Calculated properties

Task: estimate the HSE06 hybrid DFT result for a sheet of GeI2 (P63mc) (4 layers).
Answer: valence band maximum below the vacuum level 6.2 eV

Task: estimate the r2SCAN meta-GGA result for a (11-20)-oriented surface of Sc2InSe (R-3m, #166) (3.6 Å film).
Answer: mean NN distance 2.692 Å, film thickness (nucleus to nucleus) 2.115 Å and minimum distance between any two atoms 2.651 Å

Task: estimate the vdW-DF2 result for a (110)-oriented surface of AgZnTe2 (I-42d, #122) (8.8 Å film).
Answer: density of states within about 0.2 eV of the Fermi energy 0.704 states/eV per atom

Task: estimate the MS-B86bl result for Y3Ag2PdSi2Ge (Amm2, #38) (remark: doubtful: it includes the strain energy of another functional's geometry).
Answer: E_mix (ref. Y3Ag3Si2Ge and Y3Pd3Si2Ge, both P-62m) 2.527 meV atom⁻¹

Q: What does r2SCAN meta-GGA give for Ti8C4N3O (R-3m, #166)?
A: The unit cell dimension a is 6.047 Å and the unit cell dimension c is 14.91 Å.

Task: estimate the HSE06+D3(BJ) result for an I-for-S substitution (IS) (site 1 of 3) in titanium trisulfide (TiS3) (P21/m, #11) (4.17% I).
Answer: calculated E_LUMO − E_HOMO 0.000 eV

Q: What does BEEF-vdW give for Cu2AgTaSSe3 (Cm)?
A: The reciprocal of the direction-averaged inverse hole effective mass is 0.772 m₀ and the E_mix (ref. Ag3TaSSe3 and Cu3TaSSe3, both R3m) is -7.236 meV atom⁻¹.

Task: estimate the vdW-DF-cx result for a Re-for-Lu substitution (Re(Lu)) in lutetium orthovanadate (LuVO4) (C2/c, #15) (1 in 4) (remark: doubtful: it includes the strain energy of another functional's geometry).
Answer: ΔE_sub 9.4 eV